{"formula": "bare cubic TaN(100), distorted", "case": "reaction Mo(cht)(CO)3 → MoC10H8O3* (in which its C bonds to the surface's N; Mo(cht)(CO)3 = tricarbonyl(cycloheptatriene)molybdenum), surface cell area 1.54 nm², p = 10 Pa", "xc": "transition-state theory on optB88-vdW//r2SCAN+rVV10", "remark": "r2SCAN+rVV10 missed its lab check on sticking probabilities; a structure isn't fully relaxed; its electronic state is in doubt; the adsorbed molecule has a nearly broken bond; the ideal slab's distortion is peculiar to this cell; the product can fall back, so it assumes a further step that takes 1 s; with estimated vibrations", "log10(r_net / s⁻¹) per site at 150 °C, competing reactions neglected": -6.7, "log10(r_net / s⁻¹) per site at 250 °C, competing reactions neglected": -2.9, "log10(r_net / s⁻¹) per site at 350 °C, competing reactions neglected": -1.7, "log10(r_net / s⁻¹) per site at 450 °C, competing reactions neglected": -1.5}
{"formula": "bare W(110)", "case": "reaction WF6 → WF5* + F* at a full inhibitor layer of acetic acid (bound by AcOH → C2H3O2* + ½ H2; 7.4 per nm²), 1.48 nm² cell, gas at 10 Pa", "xc": "transition-state theory on optB88-vdW//r2SCAN+rVV10", "remark": "not checked against measurements; from a constrained structure, not a true saddle; the adsorbed precursor is ionized, so this holds only at about one per cell; the inhibitors move aside, over an unknown barrier; the product can fall back, so it assumes a further step that takes 1 s; the top may be a constrained point on the way into the layer; with estimated vibrations", "log10(r_net / s⁻¹) per site at 250 °C, competing reactions neglected": -21.2, "log10(r_net / s⁻¹) per site at 400 °C, competing reactions neglected": -16.5, "log10(r_net / s⁻¹) per site at 550 °C, competing reactions neglected": -14.0}
{"formula": "disordered RuO2 layer on Ru(0001), with 3.8 OH per nm² (a model of ruthenium's native oxide)", "case": "reaction O-H* + CoCp2 → O-Co(C5H5)* + CpH (CoCp2 = bis(cyclopentadienyl)cobalt), 1.57 nm² cell, gas at 10 Pa", "xc": "transition-state theory on rev-vdW-DF2//r2SCAN+rVV10", "remark": "this method missed its lab check on sticking probabilities; an upper limit; crowded by its periodic images; its electronic state is in doubt; one patch of a glass that a learned potential made; the adsorbed molecule is an ion", "log10(r_net / s⁻¹) per site at 150 °C, competing reactions neglected": -9.8, "log10(r_net / s⁻¹) per site at 250 °C, competing reactions neglected": -5.4, "log10(r_net / s⁻¹) per site at 350 °C, competing reactions neglected": -2.5, "log10(r_net / s⁻¹) per site at 450 °C, competing reactions neglected": -1.2}
{"formula": "Si(110), with one H on each top Si atom", "case": "reaction Si-H* + GeCl4 → Si-Cl* + GeHCl3, 1.25 nm² cell, gas at 10 Pa", "xc": "transition-state theory on rev-vdW-DF2//r2SCAN+rVV10", "remark": "this method missed its lab check on sticking probabilities", "log10(r_net / s⁻¹) per site at 150 °C, competing reactions neglected": -16.0, "log10(r_net / s⁻¹) per site at 250 °C, competing reactions neglected": -12.9, "log10(r_net / s⁻¹) per site at 350 °C, competing reactions neglected": -10.7, "log10(r_net / s⁻¹) per site at 450 °C, competing reactions neglected": -9.2}
{"formula": "bare Mo(110)", "case": "reaction Ta(NtBu)(NMe2)3 → Ta(NtBu)(NMe2)2* + NMe2* (Ta(NtBu)(NMe2)3 = (tert-butylimido)tris(dimethylamido)tantalum) at a full inhibitor layer of butanethiol (bound by BuSH → C4H9S* + ½ H2; 5.9 per nm²), 1.54 nm² cell, gas at 10 Pa", "xc": "transition-state theory on rev-vdW-DF2//r2SCAN+rVV10", "remark": "not checked against measurements; from a constrained structure, not a true saddle; the final products' energy is unknown; with estimated vibrations", "log10(r_net / s⁻¹) per site at 150 °C, competing reactions neglected": -99.2, "log10(r_net / s⁻¹) per site at 250 °C, competing reactions neglected": -81.4, "log10(r_net / s⁻¹) per site at 350 °C, competing reactions neglected": -69.3}
{"formula": "a-Al2O3 (7.2 OH/nm²)", "case": "reaction O-H* + MoO2Cl2 → O-MoO2Cl* + HCl at a full inhibitor layer of octylphosphonic acid (bound by OctPO3H2 → OctPO3H2*; 4.5 per nm²), surface cell area 1.11 nm², p = 10 Pa", "xc": "transition-state theory on r2SCAN+rVV10", "remark": "not checked against measurements; an unconfirmed saddle; one patch of a glass that a learned potential made; the reference layer relaxed to a lower form; the slab has a lower form; with estimated vibrations", "log10(r_net / s⁻¹) per site at 250 °C, competing reactions neglected": -19.2, "log10(r_net / s⁻¹) per site at 400 °C, competing reactions neglected": -14.7, "log10(r_net / s⁻¹) per site at 550 °C, competing reactions neglected": -11.9}
{"formula": "amorphous MoO3 surface bearing 4.1 OH groups per square nanometer, a model of the native oxide on Mo metal", "case": "reaction Ru(EtCp)2 → C14H17Ru* + H* (by C-H scission; Ru(EtCp)2 = bis(ethylcyclopentadienyl)ruthenium) at a full inhibitor layer of butylphosphonic acid (bound by BuPO3H2 + OH* → PC4H10O3* + H2O; 3.4 per nm²), surface cell area 1.46 nm², p = 10 Pa", "xc": "transition-state theory on r2SCAN+rVV10", "remark": "not checked against measurements; a structure isn't fully relaxed; from a constrained structure, not a true saddle; one patch of a glass that a learned potential made; the product can fall back, so it assumes a further step that takes 1 s; with estimated vibrations", "log10(r_net / s⁻¹) per site at 150 °C, competing reactions neglected": -21.1, "log10(r_net / s⁻¹) per site at 250 °C, competing reactions neglected": -17.3}
{"formula": "clean (100) surface of TiN", "case": "reaction ZrCp(NMe2)3 → Zr(C5H5)(NMe2)2* + NMe2* (ZrCp(NMe2)3 = (cyclopentadienyl)tris(dimethylamido)zirconium) at a full inhibitor layer of butanethiol (bound by BuSH → C4H9S* + ½ H2; 5.6 per nm²), less one molecule per cell,, surface cell area 1.78 nm², p = 10 Pa", "xc": "transition-state theory on optB88-vdW//r2SCAN+rVV10", "remark": "not checked against measurements; from a constrained structure, not a true saddle; its electronic state is in doubt; the final products' energy is unknown; the inhibitors move aside, over an unknown barrier; the reference layer relaxed to a lower form; with estimated vibrations", "log10(r_net / s⁻¹) per site at 150 °C, competing reactions neglected": -64.6, "log10(r_net / s⁻¹) per site at 250 °C, competing reactions neglected": -53.6, "log10(r_net / s⁻¹) per site at 350 °C, competing reactions neglected": -46.1}
{"formula": "hydroxylated monoclinic ZrO2(-111), with 4.5 bridging OH per nm², carrying the product of O-H* + Ru(cymene)(chd) → O-Ru(cymene)(chd·H)*", "case": "reaction Ru(cymene)(chd·H)* + H2 → RuH(cymene)(chd·H)* + H* (with that H on an atom that held the fragment), surface cell area 1.33 nm², p = 10 Pa", "xc": "transition-state theory on optB88-vdW//r2SCAN+rVV10", "remark": "not checked against measurements; a lower path may exist; the product can fall back, so it assumes a further step that takes 1 s; with estimated vibrations", "log10(r_net / s⁻¹) per site at 150 °C, competing reactions neglected": -11.4, "log10(r_net / s⁻¹) per site at 250 °C, competing reactions neglected": -11.2, "log10(r_net / s⁻¹) per site at 350 °C, competing reactions neglected": -11.2, "log10(r_net / s⁻¹) per site at 450 °C, competing reactions neglected": -11.1}
{"formula": "a-HfO2 (6.7 OH/nm²)", "case": "reaction O-H* + Hf(NMe2)4 → O-Hf(NMe2)3* + HNMe2 (Hf(NMe2)4 = tetrakis(dimethylamido)hafnium) at a full inhibitor layer of octylphosphonic acid (bound by OctPO3H2 + OH* → PC8H17O3* + H* + H2O; 5.0 per nm²), surface cell area 1.19 nm², p = 10 Pa", "xc": "transition-state theory on r2SCAN+rVV10", "remark": "not checked against measurements; from a constrained structure, not a true saddle; one patch of a glass that a learned potential made; the final products' energy is unknown; the reference layer relaxed to a lower form; with estimated vibrations", "log10(r_net / s⁻¹) per site at 150 °C, competing reactions neglected": -183.0, "log10(r_net / s⁻¹) per site at 250 °C, competing reactions neglected": -149.0, "log10(r_net / s⁻¹) per site at 350 °C, competing reactions neglected": -126.0}
{"formula": "bare copper(100)", "case": "reaction [C6H6N]* + Ru(EtCp)2 → EtCp* + [C6H6N]Ru(EtCp) (Ru(EtCp)2 = bis(ethylcyclopentadienyl)ruthenium) at a full inhibitor layer of aniline (bound by aniline → C6H6N* + ½ H2; 3.9 per nm²), surface cell area 1.01 nm², p = 10 Pa", "xc": "transition-state theory on r2SCAN+rVV10", "remark": "not checked against measurements; a higher saddle may lie on the way; a surface atom is drawn up, over an unknown barrier; an inhibitor lifts off the surface, over an unknown barrier; crowded by its periodic images; from a constrained structure, not a true saddle; the true top may be higher; with estimated vibrations", "log10(r_net / s⁻¹) per site at 150 °C, competing reactions neglected": -42.8, "log10(r_net / s⁻¹) per site at 250 °C, competing reactions neglected": -34.7, "log10(r_net / s⁻¹) per site at 350 °C, competing reactions neglected": -29.3}
{"formula": "amorphous SiO2 with 4.1 OH per nm²", "case": "reaction O-[C3H9Si]* + GaMe3 → O-GaMe2* + [C3H9Si]Me (GaMe3 = trimethylgallium) at a full inhibitor layer of (dimethylamino)trimethylsilane (bound by SiMe3(NMe2) + H* → SiC3H9* + C2H7N; 2.8 per nm²), 1.45 nm² cell, gas at 10 Pa", "xc": "transition-state theory on rev-vdW-DF2//r2SCAN+rVV10", "remark": "not checked against measurements; one patch of a glass that a learned potential made; the slab has a lower form; with estimated vibrations", "log10(r_net / s⁻¹) per site at 150 °C, competing reactions neglected": -25.0, "log10(r_net / s⁻¹) per site at 250 °C, competing reactions neglected": -20.8, "log10(r_net / s⁻¹) per site at 350 °C, competing reactions neglected": -17.9}
{"formula": "amorphous WO3 with 4.1 OH per nm² (a model of tungsten's native oxide), carrying the product of O-H* + Ru(dmbd)(CO)3 → O-Ru(CO)3(dmbd·H)*", "case": "reaction Ru(CO)3(dmbd·H)* + H2 → RuH(CO)3* + dmbd·H2, surface cell area 1.46 nm², p = 10 Pa", "xc": "transition-state theory on optB88-vdW//r2SCAN+rVV10", "remark": "not checked against measurements; a higher saddle may lie on the way; one patch of a glass that a learned potential made", "log10(r_net / s⁻¹) per site at 150 °C, competing reactions neglected": -9.1, "log10(r_net / s⁻¹) per site at 250 °C, competing reactions neglected": -6.6, "log10(r_net / s⁻¹) per site at 350 °C, competing reactions neglected": -4.9, "log10(r_net / s⁻¹) per site at 450 °C, competing reactions neglected": -3.7}
{"formula": "bare cobalt(0001)", "case": "reaction Ru(tmm)(CO)3 → C7H5O3Ru* + H* (by C-H scission; Ru(tmm)(CO)3 = tricarbonyl(trimethylenemethane)ruthenium) at a full inhibitor layer of trimethoxy(propyl)silane (bound by Si(nPr)(OMe)3 → SiC6H15O3* + ½ H2; 1.4 per nm²), surface cell area 1.47 nm², p = 10 Pa", "xc": "transition-state theory on rev-vdW-DF2//r2SCAN+rVV10", "remark": "not checked against measurements; from a constrained structure, not a true saddle; the inhibitors move aside, over an unknown barrier; the rate leaves out the wait in a deeper state, so may be far too fast; the top may be a constrained point on the way into the layer; with estimated vibrations", "log10(r_net / s⁻¹) per site at 150 °C, competing reactions neglected": -3.4, "log10(r_net / s⁻¹) per site at 250 °C, competing reactions neglected": -2.9, "log10(r_net / s⁻¹) per site at 350 °C, competing reactions neglected": -2.5}
{"formula": "bare ruthenium(0001)", "case": "reaction AlEt3 → AlEt2* + Et* (AlEt3 = triethylaluminium) at a full inhibitor layer of butanethiol (bound by BuSH → C4H9S* + ½ H2; 5.7 per nm²), less one molecule per cell,, surface cell area 1.57 nm², p = 10 Pa", "xc": "transition-state theory on rev-vdW-DF2//r2SCAN+rVV10", "remark": "not checked against measurements; from a constrained structure, not a true saddle; the product can fall back, so it assumes a further step that takes 1 s; the top may be a constrained point on the way into the layer; with estimated vibrations", "log10(r_net / s⁻¹) per site at 150 °C, competing reactions neglected": -11.2, "log10(r_net / s⁻¹) per site at 250 °C, competing reactions neglected": -12.1, "log10(r_net / s⁻¹) per site at 350 °C, competing reactions neglected": -12.7}
{"formula": "amorphous Si3N4 with surface densities of 4.3 NH2 and 4.3 NH per nm²", "case": "reaction N-H* + MoCl5 → N-MoCl4* + HCl at a full inhibitor layer of phenol (bound by phenol → C6H5O* + H*; 1.7 per nm²), surface cell area 1.16 nm², p = 10 Pa", "xc": "transition-state theory on HSE06-D3(BJ)//r2SCAN+rVV10", "remark": "not checked against measurements; its edge-sharing tetrahedra may be unusually reactive; one patch of a glass that a learned potential made; the slab has a lower form; with estimated vibrations", "log10(r_net / s⁻¹) per site at 250 °C, competing reactions neglected": 4.1, "log10(r_net / s⁻¹) per site at 400 °C, competing reactions neglected": 4.0, "log10(r_net / s⁻¹) per site at 550 °C, competing reactions neglected": 3.3}